Simulation summary

r2SCAN+rVV10 shifted to the HSE06 gap predicts that K2EuBr4 in Pbam has an E_onset (direct absorption, α = 1/μm) of 3.58 eV, a calculated absorption threshold measured from the band-gap energy of 0.35 eV, an E_onset (direct absorption, α = 10/μm) of 4.28 eV, a coefficient of direct absorption for 589 nm light of 0.00 per μm and an ideal solar cell efficiency for a 0.5 μm thick absorber with direct absorption only of 1.4 %.
r2SCAN+rVV10 gives NaSn2Sb2 in R-3m a C_abs/V of a small sphere in water (400–700 nm) of 7.5 μm²/μm³ and a C_abs/V of a small sphere in water (700–1350 nm) of 4.1 μm²/μm³.
r²SCAN predicts that Zr3Zn4Se in No. 140 has an energy width ΔE of the hyperbolic window of 0.00 eV and a ⟨ε_2^inter⟩ (800–2500 nm) of 33.
r²SCAN predicts that Mg3CrAu12 in No. 123 has a modulus of rigidity (G) of 27.0 GPa, a Young's modulus E of 75.6 GPa, a Poisson's ratio ν of 0.40, a ρ of 15 g/cc, a hydrostatic bulk modulus of 129 GPa and a universal anisotropy factor A_U of 0.48.
r²SCAN gives LuCu4Al8 in No. 139 an unscreened intraband plasma energy of 4.49 eV, a lowest principal unscreened plasma frequency of 4.42 eV, an energy of the lowest plasmon mode of 16.57 eV, a plasmonic quality factor −ε_1/ε_2 at 633 nm of 0.16, a percentage of solar radiation absorbed by an opaque slab of 32 % and a visible light transmission (VLT) through a 10 nm film of 12 %.
r2SCAN+rVV10 shifted to the HSE06 gap predicts that NaSrInBr4 in No. 74 has a n(0) of 1.87, a clamped-ion dielectric permittivity ε(∞) of 3.50, a refractive index at 589 nm of 1.94, a Δn(λ → ∞) of 0.046, a double refraction for 589 nm light of 0.042 and an Abbe coefficient of 16.
r²SCAN gives MgCoRhGe in No. 216 a D(E_F) of 0.23 per eV per atom.
r²SCAN predicts that HfNbRh6 in No. 123 has a real dielectric function ε_1(633 nm) of 7.3 and a dielectric loss factor ε″ at 633 nm wavelength of 35.
r²SCAN predicts that Sr3Mg9Ag2 in Immm has a ρλ product along the least favorable axis of 22.1 ×10⁻¹⁶ Ω m².
r2SCAN+rVV10 predicts that Zr3TaTe8 in No. 166 has an average QTAIM charge of Zr of 1.72 e, an average QTAIM charge of Ta of 1.42 e and an average QTAIM charge of Te of -0.82 e.
r²SCAN predicts that Co2RuInC in No. 123 has a n(In 5p) per atom summed over filled states of 2.2, a centroid of the occupied In 5p PDOS (E_F = 0) of -3.98 eV, a n(C 2p) per atom summed over filled states of 3.4 and a centroid of the occupied C 2p PDOS (E_F = 0) of -5.72 eV.
r²SCAN predicts that ScMgNiCu in No. 216 has a ΔE_f of -0.24 eV/atom.